Computed values

When K6SrI8 (Fm-3m, cubic) is calculated with r²SCAN, the mean atomic volume is 47.3 Å³/atom.
When Zn4SnP4 (P-4m2, tetragonal) (temperature: 300) is calculated with r²SCAN, the lattice thermal conductivity κL in the c direction at room temperature from the phonon BTE with the r2SCAN functional is 3.73 W/m-K.
When Nb5Ga2Si (I4/mcm, tetragonal) is calculated with PBEsol, the incompressibility is 190 GPa.
We ran phonons alone in r²SCAN, at 300 K on Ti6AlC4 (Cmcm, orthorhombic) and found that its mean free path of conduction electrons at room temperature with the r2SCAN meta-GGA is 6.5 nm.
When half-Heusler MgCuSn is calculated with r²SCAN, the ρph(300 K) along the best-conducting direction (r2SCAN) is 5.81 μΩ·cm, the ρ_max/ρ_min over crystal directions in r2SCAN is 1.00, the phonon contribution to the resistivity at 77 K (Ziman formula, r2SCAN meta-GGA) is 0.91 μΩ·cm, the r2SCAN relative temperature coefficient of the electron-phonon resistivity, d(ln ρ)/dT, at room temperature is 0.362 % per K, the Drude transport lifetime τtr at room temperature is 16.6 fs and the plasma energy ħω_p (r2SCAN) is 7.12 eV.
We ran Meep, on r²SCAN+rVV10 on LiIrIn2 (Fm-3m, cubic) and found that its image contrast of the mask's dense lines is 92.0 % and its mask-induced best-focus difference between two pitches is 7.4 nm.
We ran Boltzmann transport with scattering in proportion to the density of states (r²SCAN's bands fitted to HSE06's, with spin-orbit coupling) on GeSi2 (R-3) (temperature: 600, bands: hse06, doping: 21) and found that its n-type Seebeck coefficient S (n = 10²¹ cm⁻³, T = 600 K, τ⁻¹ ∝ DOS) is -57 μV K⁻¹ and its Seebeck coefficient at 600 K and a hole concentration of 10²¹ cm⁻³ with a scattering rate proportional to the density of states is 16 μV K⁻¹.
We ran HSE06 on Ru2ZrGe (Fm-3m, cubic) and found that its smallest HSE06 direct gap between the first and second conduction bands near the band edge (up to 5 eV) is 0.23 eV.
When MgNiO2 (R-3m, rhombohedral) is calculated with r²SCAN, the max. atomic moment is 1.64 Bohr magnetons, the μ_0M_s is 0.00 T and the magnetic energy difference ΔE = E_other − EFM (lowest-energy other order) is -4 meV per magnetic atom.
When RbSbTe4 (P-1, triclinic) is calculated with r²SCAN+rVV10, the calculated density is 5.11 g/cm^3, the energy above the convex hull of competing phases is 60 meV per atom and the E_coh is 2.62 eV atom⁻¹.
We ran G0W0 with spin-orbit coupling on NaSrVSiO6 (F-43m) and found that its theoretical band gap is 2.13 eV.
We ran r²SCAN+U on Ti2WO7 (C2/m, monoclinic) and found that its incompressibility is 156 GPa.
When LiIn3AlSnSb3 (Cm, monoclinic) is calculated with r²SCAN, the calculated density is 5.18 g/cm^3, the energy above the convex hull of competing phases is 25 meV per atom and the E_coh is 2.82 eV atom⁻¹.
We ran r²SCAN on Bi4Ti3O12 (R-3) and found that its calculated density is 8.48 g/cm^3, its energy above the convex hull of competing phases is 67 meV per atom and its E_coh is 5.24 eV atom⁻¹. In experiments on Bi4Ti3O12 (orthorhombic, Aea2), the density is 7.85 g/cm³.
We ran r²SCAN on Ni3Ge2 (Pmma, orthorhombic) and found that its magnetization M is 0.00 μB/atom.
When LiIn5S8 (F-43m) is calculated with HSE06, the magnetization M is 0.00 μB/atom.
We ran r²SCAN on La3NiSe4 (I-42d) and found that its E_form is -1.90 eV atom⁻¹.
When LuOBr (lutetium oxybromide) (R-3m, rhombohedral) (temperature: 300) is calculated with r²SCAN+rVV10, the lattice thermal conductivity along the most conductive direction at room temperature (dispersion-corrected r2SCAN) is 16.7 W/m-K, the Tr(κL)/3 of the isotopically pure material at room temperature (BTE, r2SCAN functional) is 11.88 W/m-K, the four-phonon scattering fraction for heat-carrying modes at room temperature from the Boltzmann transport equation with r2SCAN is 7.0 %, the Λ at κ_cum/κL = 0.5 (r2SCAN phonon BTE, 300 K) is 42.1 nm, the κph,a (300 K, r2SCAN BTE) is 16.73 W/m-K and the b-axis κl at room temperature obtained by solving the BTE with the r²SCAN functional is 16.73 W/m-K.
When the (210) surface of Si7C (P-43m) is calculated with r²SCAN, the E_surf is 1.33 J m⁻².
We ran PBEsol on antifluorite diberyllium boride (Fm-3m, cubic) and found that its shear modulus G is 114 GPa and its Young's modulus is 273 GPa. In the lab, it shows a shear modulus of 130 GPa (ceramic, contains BeO and BeB2 impurities, some porosity).
When YB (R-3m, rhombohedral) is calculated with r²SCAN+D4, the incompressibility is 84 GPa.
We ran r²SCAN+U on MgFeV4O12 (C2/c) and found that its E_form is -2.36 eV atom⁻¹.
When KTi2SbO6 (P-3, trigonal) is calculated with r²SCAN, the theoretical band gap is 3.20 eV.
When HfP (hafnium phosphide) (P-6m2, hexagonal) is calculated with PBEsol, the E_form is -1.16 eV atom⁻¹.
We ran r²SCAN on AlSiCN (Pmc21) and found that its mean atomic volume is 10.4 Å³/atom.
We ran r²SCAN on LaCuAsO (P4/nmm, tetragonal) and found that its minimum plasma energy over polarizations is 0.84 eV, its principal plasma energy ratio ħω_p,mid/ħω_p,max is 1, its solar absorption efficiency of a flat surface is 62 %, its daylight transmittance at a film thickness of 200 nm is 7 %, its −ε1/ε2 at 555 nm is 0.00 and its optical reflectivity at a wavelength of 555 nm is 28 %.
We ran optB86b-vdW on 1T-PdS2 (P-3m1) and found that its E_form is -0.26 eV atom⁻¹. Experimentally, PdS2 (Pbca) has a formation enthalpy of -18.7 kcal/mol (298 K).
We ran r²SCAN+rVV10 on CuAsTeSe (P21/m, monoclinic) and found that its E_form is -0.05 eV atom⁻¹.
When HfTeS (P2/m, monoclinic) (temperature: 600) is calculated with Boltzmann equation in PET-MAD, on a structure that the potential relaxed and DFT didn't, the mode-averaged relative phonon linewidth ⟨Γ/ω⟩ (MLFF + BTE, 600 K) is 4.98 %, the MLIP-BTE fraction of phonon thermal conductivity arising from intermode tunneling at 600 K is 7.26 %, the τ_4ph⁻¹/τ_tot⁻¹ for heat-carrying phonons at T = 600 K (machine-learned potential, Boltzmann equation) is 12.5 % and the MLIP-BTE mean free path Λ50 at 50% thermal conductivity accumulation at 600 K is 28.9 nm.
When Be3GePN5 (P1, triclinic) is calculated with r²SCAN, the calculated density is 4.00 g/cm^3, the energy above the convex hull of competing phases is 22 meV per atom and the E_coh is 5.25 eV atom⁻¹.
We ran r²SCAN on ZnBeSe2 (I-42d, tetragonal) (temperature: 300) and found that its highest principal lattice thermal conductivity (LTC) at room temperature from an r2SCAN phonon BTE calculation is 18.15 W/m-K, its Tr(κL)/3 of the isotopically pure material at room temperature (BTE, r2SCAN functional) is 19.18 W/m-K, its four-phonon scattering fraction for heat-carrying modes at room temperature from the Boltzmann transport equation with r2SCAN is 8.0 %, its Λ at κ_cum/κL = 0.5 (r2SCAN phonon BTE, 300 K) is 172.5 nm, its κph,a (300 K, r2SCAN BTE) is 17.78 W/m-K and its b-axis κl at room temperature obtained by solving the BTE with the r²SCAN functional is 17.78 W/m-K.
We ran r²SCAN+U on MgVO2 (R-3m, rhombohedral) and found that its max. atomic moment is 2.18 Bohr magnetons, its μ_0M_s is 0.00 T and its magnetic energy difference ΔE = E_other − EFM (lowest-energy other order) is -257 meV per magnetic atom.